Calculated properties

Crystal & Symmetry & System & Functional & Result \\
\hline
LiMoO$_{4}$Si & Pnma, No. 62 & - & r2SCAN+U & bulk elastic modulus 125 GPa \\
AlCrGeSe$_{5}$ & P2$_{1}$/c, No. 14 & - & r2SCAN+rVV10 & highest magnetic moment on any atom 2.95 μB; μ$_{0M}$ 0.00 T; min(E$_{non}$-FM) − E$_{FM}$ -3 meV per magnetic atom \\
thorium zirconium molybdenum antimonide Th$_{4}$Zr$_{3}$MoSb$_{4}$ & C2/m, No. 12 & - & r2SCAN & cell volume per atom 26.4 Å3/atom \\
thorium copper antimonide ThCu$_{5}$Sb$_{3}$ & Cmcm, No. 63 & compare: mixture & LDA & V$_{0}$ (LDA) 17.97 Å3/atom; LDA formation energy -0.137 eV atom⁻¹ \\
bismuth oxide BiO$_{2}$ & C2/c, No. 15 & - & r2SCAN & shear modulus 46 GPa; modulus of elasticity 115 GPa \\
Sr3Ti2ReO9 & P-3m1 & - & r2SCAN+U & spin-spiral stabilization energy relative to the most stable collinear configuration 10.4 meV per magnetic atom; spin rotation per unit length along the spiral propagation direction 432 ° per nm; real-space periodicity of the spiral magnetic order 8 angstrom; deviation from collinearity of the nearest mutually rotated spins in the spin spiral 60 deg \\
Mn2Rh2S5 & C2/c & - & r2SCAN+rVV10 & net magnetization 0.00 Bohr magnetons per atom \\
Ti21W28C34 & R3 & - & r2SCAN & net magnetization 0.00 Bohr magnetons per atom \\